Compound  Case  Theory  Remark  Result
thermal ALD of Ni2Al3 on Al-terminated Ni2Al3(10-11) from NiCp(NO), then Al(CH3)2Cl, then H2  doses: 10 Pa for 2 s then 100 Pa for 10 s then 100 Pa for 10 s, with 5 s purges  a mean-field microkinetic model on r²SCAN+rVV10//rev-vdW-DF2 (worse than guessing on published processes)  this model missed its lab check; growth from the precursor alone may be false; the model has no sink for the precursor's carbon, so any that stays limits growth; saturation is unsure, as dense layers rebuild the surface; no growth of Ni2Al3, with solid AlN favoured; that may be false, as this functional puts deposition too far uphill; the co-reactant alone keeps depositing its own metal  net Al GPC at 300 °C 0.13 atoms/nm²; net Ni GPC at 300 °C 0.00 atoms/nm²
thermal ALD of CuAl on Al/Cu-terminated η2-CuAl(001) (axes b < c < a) from [CuI]3, then Al(CH3)3, then H2  doses: 10 Pa for 2 s then 100 Pa for 10 s then 100 Pa for 10 s, with 5 s purges  a mean-field microkinetic model on optB88-vdW//rev-vdW-DF2 (worse than guessing on published processes)  this model missed its lab check; growth may be false or begin too cold, as the functionals may put it too far downhill; growth from the precursor alone may be false; saturation is unsure, as dense layers rebuild the surface; unlimited, CVD-like growth from an endless supply of gas, off the film's composition, with solid C favoured; not yet steady  net Al GPC at 200 °C 0.00 atoms/nm²; net Cu GPC at 200 °C 86 atoms/nm²
thermal ALD of CuAl2 on Al/Cu-terminated θ-CuAl2(101) from Cu(hfac)(vtms), then Al(N(CH3)2)3, then H2  doses: 10 Pa for 2 s then 100 Pa for 10 s then 100 Pa for 10 s, with 5 s purges, hfac: hexafluoroacetylacetonate, vtms: vinyltrimethylsilane, SiC5H12  a mean-field microkinetic model on optB88-vdW//rev-vdW-DF2 (worse than guessing on published processes)  this model missed its lab check; the precursor already loosens a ligand as it lands; the model has no sink for the precursor's carbon, so any that stays limits growth; saturation is unsure, as dense layers rebuild the surface; no growth of CuAl2, with solid Al2O3 favoured; that may be false, as this functional puts deposition too far uphill; the co-reactant alone keeps depositing its own metal; not yet steady  net Al GPC at 400 °C 0.0065 atoms/nm²; net Cu GPC at 400 °C 0.016 atoms/nm²
thermal ALD of NiAl on Al-terminated NiAl(100) from Ni(EtCp)2, then Al(CH3CH(CH2)CH3)3  doses: 10 Pa for 2 s then 100 Pa for 10 s, with 5 s purges  a mean-field microkinetic model on optB88-vdW//rev-vdW-DF2 (worse than guessing on published processes)  this model missed its lab check; the model has no sink for the precursor's carbon, so any that stays limits growth; the cycles deposit an excess of the co-reactant's metal, with solid C favoured; the co-reactant alone keeps depositing its own metal  net Al GPC at 400 °C 3900 atoms/nm²; net Ni GPC at 400 °C 0.00 atoms/nm²